La2Rh3PdSn2 (No. 156), substitutional In on the Sn site (InSn) (next to 3 Pd and 3 Rh), 1 out of 8; r²SCAN; substitution energy: 0.29 eV